First-principles data

- cesium nickel fluoride (Cs₂NiF₅) (space group P4/mmm): r2SCAN formation energy -2.61 eV per atom
- intermetallic CoFe₇ (space group Fm3̄m): SevenNet-0 (machine-learned potential) formation energy -0.07 eV per atom
- As₃Bi₂Ga₄In (space group R3m): r2SCAN formation energy -0.21 eV per atom
- Ca2Zn5Al2 (space group P4/mmm): HSE06 (remark: doubtful: it includes the strain energy of another functional's geometry) formation energy -0.09 eV per atom